Within hybrid DFT (HSE06), Lu on Hf's site next to interstitial Cu in monoclinic HfO2 (P21/c) (charge -1, spin 1/2, about C1 symmetry, nucleus: O with 4 Hf at 2.11 to 2.30 Å, 2.87 Å from the atom with the most spin) (remark: this charge is never the stable one) is found to have a smallest-magnitude principal value of the ¹⁷O hyperfine tensor of -8.07 MHz, a principal component of A(¹⁷O) with the second-largest magnitude of -8.26 MHz, a ¹⁷O A-tensor eigenvalue of largest magnitude of -31.3 MHz and a core-polarisation term of the isotropic ¹⁷O HFCC of 5.71 MHz.
The reaction O-Si(SiCl3)Cl2* + tBuOH → O-Si(SiCl3)Cl(OtBu)* + HCl (co-reactant's ligand exchange; following O-H* + Si2Cl6 → O-Si(SiCl3)Cl2* + HCl; the grafted Si is bonded to one O of the surface; SiCl3 = trichlorosilyl) on hydroxylated α-cristobalite SiO2(101) (single silanols, 4.9 OH/nm²) (in-plane supercell area of 1.63 nm²) was studied in HSE06-D3(BJ)//r2SCAN+rVV10, where its calculated E_LUMO − E_HOMO of the thin slab before the step (surface states counted) equals 6.80 eV, its top of the slab's occupied states referenced to vacuum before the step equals -8.32 eV, its E_LUMO of the slab vs. vacuum (before the step) equals -1.52 eV, its calculated energy gap of the reacted thin slab including surface states once any gaseous product has left equals 6.68 eV, its highest occupied orbital energy E_HOMO of the reacted slab (vacuum level at zero, any gaseous product desorbed) equals -7.89 eV and its post-reaction slab LUMO (vs. vacuum, any volatile product removed) equals -1.21 eV.
The reaction Si-O + HBr → Si-Br + H-O of one molecule with one Si-O bond in vitreous HfSiO4 (at one 1.61 Å bond of the attacked SiO4 unit, selected for low transition-state energy, the leaving O bridging 1 Si and 1 Hf at an angle of 109°) was studied in transition-state theory on r2SCAN+rVV10 (remark: not checked against measurements; a learned potential made the glass; other bonds change too; the search is unsure in glasses with a metal; rough, as the saddle's unstable mode wasn't resolved; the attacked bond doesn't fully break; a higher saddle may lie on the way; no tunnelling or back reaction), where its lg r at 400 °C (reaction frequency r per bond in s⁻¹, gas uptake equilibrated at 1 bar) equals 1.6 and its lg r at 900 °C (reaction frequency r per bond in s⁻¹, gas uptake equilibrated at 1 bar) equals 3.1.
Within optB88-vdW//rev-vdW-DF2, the reaction Ru(acac)2(CO)2* → Ru(acac)2(CO)* + CO* on Ru(10-15) precovered with 5.9 NH per nm² (1.69 nm² cell, acac: acetylacetonate) (remark: the same calculation in rev-vdW-DF2 missed its lab check on clean surfaces' barriers; the layer rearranges into a higher form than its reference, and a lower one may exist; the search may have missed a lower arrangement of the layer; the barrier may be far too high, as the top wasn't joined to the reactant; no saddle, as the path falls straight to the products) is found to have a maximum energy along the proposed reaction path, relative to the adsorbed reactant of 0.32 eV and a barrier along the proposed path, relative to the gas-phase reactant of -2.06 eV.
Within HSE06 on r2SCAN geometries, a Zn atom (bonded to 4 O; 2.45 Å from the defect) at interstitial H (charge -1; as H on metal; nearest metals Zn at 1.6 Å, Zn at 1.7 Å, Zn at 2.4 Å, Zn at 2.4 Å and Zn at 3.0 Å) in amorphous gallium zinc oxide with an atomic Ga:Zn ratio of 1:5 (remark: such values missed their lab check; a learned potential made the glass; usually not the lowest form at this charge) is found to have a ⁶⁷Zn C_Q of 36.6 MHz.
Within rev-vdW-DF2, the reaction Si3H8* → SiH3SiHSiH3* + H* on Si-terminated IrSi(011) (axes b < a < c) precovered with 2.5 CH2CHCH2 per nm² (1.57 nm² cell) (remark: not checked against measurements; it may split as it lands; the layer rearranges into a higher form than its reference, and a lower one may exist; an adsorbate has partly split) is found to have a reaction energy for separately adsorbed reactants and products of -1.44 eV.
the NH2* + O* → NH* + OH* step on the (100) surface of HfN with mixed Hf/N termination was studied in RPBE//rev-vdW-DF2 (remark: not checked against measurements), where its reaction energy for separately adsorbed reactants and products equals 0.35 eV.
Mg on Al's site next to Mg on Al's site in wurtzite AlN (P63mc) (charge +1, spin 3/2, about C1 symmetry, nucleus: Al with 4 N at 1.87 to 1.90 Å, 3.75 Å from the atom with the most spin) was studied in hybrid DFT (HSE06), where its aluminum-27 nuclear quadrupole coupling eQV_zz/h equals 4.78 MHz, its asymmetry of the EFG tensor equals 0.39, its spin density integrated over the atom's Voronoi cell equals -0.004 electrons, its s-projected spin magnetization within the atom's PAW sphere equals -0.003 electrons, its p-orbital spin population in the atom's PAW sphere equals -0.004 electrons and its d-projected spin magnetization within the atom's PAW sphere equals 0.004 electrons.
Within RPBE//r2SCAN+rVV10, the reaction SbH3(g) → SbH2* + H* (dissociative adsorption; SbH2 goes to the In atom and H to the P atom) at two bonded surface atoms (bare In and bare P) on bare InP (110) surface (in-plane supercell area of 1.47 nm²) (remark: r2SCAN+rVV10 missed its lab check on barriers) is found to have an E(TS) − E(adsorbed reactants) of 0.91 eV, a saddle-point energy relative to the reactant asymptote of 0.84 eV and an activation barrier for the reverse reaction of 1.45 eV.
Within optB88-vdW on rev-vdW-DF2 geometries, an ordered monolayer of the carboxylic acid C12H25NO2 (R-COOH → RCOO* + H*, R = 11-aminoundecyl, H* on a surface anion) on unmodified GaN (10-10) surface (surface density 2.43 molecules per nm², 2 in each cell) (remark: this kind of calculation missed its lab check; such changes were mostly too negative) is found to have a WF shift vs. uncoated substrate (flat-band vacuum-level step) of -1.24 eV.
Within r2SCAN on HSE06 geometries, a pair made of a Sc substitutional on Si and a vanadium substitutional on Si in 4H-silicon carbide (4H polytype, charge +1, spin 1/2, on the quasi-cubic site of Si and the quasi-cubic site of Si, about C1 symmetry, nucleus: Sc with 5 C at 2.08 to 2.94 Å, part of the defect, 2.17 Å from the atom with the most spin) (remark: not checked against measurements) is found to have a CQ(⁴⁵Sc) of -12.0 MHz.
AlH2(N(CH3)2) on the Al/Ru termination of RuAl(110) was studied in detailed balance with unit sticking on optB88-vdW//rev-vdW-DF2 (remark: the same calculation in rev-vdW-DF2 missed its lab check on binding energies), where its log10(k_des/s⁻¹) at 200 °C equals -22.0, its log10(k_des/s⁻¹) at 300 °C equals -15.3 and its log10(k_des/s⁻¹) at 400 °C equals -10.7.